Computed values

Task: estimate the RPBE result for a single Pd adatom at a close-packed step of fcc Co(100).
Answer: minimum Co distance at the step's foot 2.59 Å, Bader charge at the step's foot -0.33 e and absolute value of the Hirshfeld magnetic moment at the step's foot 0.30 μ_B